DFT results

When GaInCu₂O₄ (#166) is calculated with GGA-PBEsol, the bulk modulus is 146 GPa.